First-principles data

compound, symmetry, theory, volume [A^3/atom]
TaGe, No. 216, DFT (r2SCAN), 24.6